Compound & Symmetry & Case & Functional & Remark & Result \\
\hline
Ba2CaSb2 & P-3m1 & - & vdW-DF-cx & - & lowest optical phonon frequency at Γ (imaginary shown as negative) 57.54 cm-1 \\
ZrZnGa & C2/m & - & r²SCAN & - & density of states within about 0.2 eV of the Fermi energy 0.315 states/eV per atom; direction-averaged Drude plasma frequency 3.478 eV; ρ × λ (directional average) 21.40 10⁻¹⁶ Ω m² \\
orthorhombic Au2TeS & Cmc21, No. 36 & - & r²SCAN & - & mean atomic volume 25.4 Å3/atom \\
ordered Sr$_{0.5}$Ca$_{0.5}$Al$_{2}$PtPb & Amm2 & - & LDA & - & mean atomic volume 21.4 Å3/atom \\
Cd4S2SeTe & I-42m & - & AM05 & doubtful: it includes the strain energy of another functional's geometry & formation enthalpy -0.51 eV atom⁻¹ \\
strontium carbide-I & - & +0.5% (100) biaxial strain & PBE0 & - & computed E$_{g}$ (direct) 4.510 eV \\
cubic cesium germanium bromide & - & - & PBEsol & - & highest zone-center phonon frequency of the computed cell 162.0 cm-1 \\
MgBe4CdTe6 & P3 & - & PBEsol & - & electron band mass 0.44 m_0 \\
Sc2SnSiO7 & Cm & on the lattice of Sc2SnGeO7 & PBEsol & - & lowest optical phonon frequency at Γ (imaginary shown as negative) 72.16 cm-1; direction-averaged optical dielectric constant 3.783; static refractive index n(0) averaged over directions 1.945 \\
K$_{2}$HfCl$_{4}$Br$_{2}$ & I4/m & using the Rb$_{2}$HfCl$_{4}$Br$_{2}$ cell parameters & PBEsol & without LO-TO splitting & highest phonon wavenumber at q = 0 (without LO–TO splitting) 305 cm-1 \\
Hf$_{2}$ZrVN$_{4}$ & Pmm2 & - & PET-MAD-S 1.6 (machine-learned potential) & - & lowest optical phonon frequency at Γ (imaginary shown as negative) 136.0 cm-1 \\
Al$_{2}$TeSe$_{4}$ & I4/m & - & PBEsol+D3(BJ) & - & mean atomic volume 23.3 Å3/atom \\
BaCaBiBr & R$\bar{3}$m & - & PBEsol & - & static dielectric constant ε$_{0}$ 11.4 \\
TaWMoN$_{3}$ & R3 & - & PET-OMat-S (machine-learned potential) & - & formation enthalpy -0.64 eV atom⁻¹ \\
TaIrSi & F$\bar{4}$3m & - & PBEsol & - & static dielectric constant ε$_{0}$ 25.3 \\
Pd5SnSe2 & I4/mmm & - & HSE06+D3(BJ) & - & computed band gap 0.00 eV \\